DFT results

Within LAK on r²SCAN geometries, a Zn atom (bonded to 4 O at 1.90 to 2.21 Å) in amorphous InGaZnO4 of low density (5.24 g/cm³) (defect-free, quenched sample 1) (remark: such values missed their lab check; a learned potential made the glass; the sign means little, as η is near 1) is found to have a ⁶⁷Zn quadrupole coupling C_Q (eQV_zz/h) of 26.3 MHz.